SevenNet-l3i5 (machine-learned potential) run on CMo2NRuV (Imm2) finished: ΔE_mix vs. Imm2 Mo3RuCN and Imm2 V3RuCN = 11.90 meV atom⁻¹